Computed values

| compound | space group | case | functional | total magnetic moment per atom [μB/atom] |
|---|---|---|---|---|
| TmCuGe | P63mc | -1.2% uniaxial strain along [11-20] | PBEsol | 0.5 |
| nickel(II) perrhenate (NiRe2O8) | #147 | ++− spin pattern | SCAN+rVV10 | 0.1 |
| FeCo3Ni3 | #176 | -3.6% equibiaxial strain in (0001), other strain components zero | PBEsol | 1.3 |
| iron distannide (FeSn2) | #140 | +4.5% [100]/[001] shear strain | MVS | 0.6 |